DFT results

Formula; Case; Functional; Remark; Result
2D heterojunction of monolayer InSe and polar α-In₂Se₃-structured monolayer Ga₂Te₃; 1×1 InSe on the octahedral side of a 1×1 polar layer, the latter strained to match with its dipole pointing away from the interface; HSE06 on r2SCAN+rVV10 geometries; not checked against measurements; "VBM vs. upper vacuum level (at 0.26 of Γ→M) -5.351 eV; VBM weight on layer 1 from the bottom 100 %; VBM weight on layer 2 from the bottom 0.00 %; E_CBM(M) − E_vac (top side) -4.760 eV; CBM weight on layer 1 from the bottom 96 %; CBM weight on layer 2 from the bottom 4 %"
AbA/BcB/CaC/AbA/BcB/CaC/AbA-stacked 7-layer WSe₂; site order: bottom to top, uppercase = anion; HSE06 on r2SCAN+rVV10 geometries; not checked against measurements; "Γ-point valence band edge referenced to the upper vacuum level -5.311 eV; VBM weight on layer 1 from the bottom 0.00 %; VBM weight on layer 2 from the bottom 0.00 %; VBM weight on layer 3 from the bottom 2 %; VBM weight on layer 4 from the bottom 11 %; VBM weight on layer 5 from the bottom 31 %"
8-layer MoS₂ with AbA BcB CaC AbA BcB CaC AbA BcB stacking; site order: bottom to top, uppercase = anion; r2SCAN+rVV10; not checked against measurements; "Γ-point valence band edge referenced to the upper vacuum level -5.601 eV; VBM weight on layer 1 from the bottom 0.00 %; VBM weight on layer 2 from the bottom 0.00 %; VBM weight on layer 3 from the bottom 0.00 %; VBM weight on layer 4 from the bottom 2 %; VBM weight on layer 5 from the bottom 10 %"
a 5-layer stack of WS2 in AbA CaC AcA BaB AbA stacking; sites lettered from the bottom, anions in capitals; optB86b-vdW; not checked against measurements; "vacuum-aligned VBM (upper-side vacuum) -5.286 eV; conduction band edge with respect to the vacuum level above the slab -4.197 eV"